Simulation summary

hexagonal YKO2 (P6_3/mmc, no. 194), (11-20) slab, 8.6 Å film
functional: DFT (LDA)
E_vac − E_CBM: 1.3 eV

hexagonal MoMgN2 (P6_3/mmc, no. 194), La_{Mo} defect, 1 in 8
functional: MACE-MPA-0 (machine-learned potential)
energy of substitution: 2.5 eV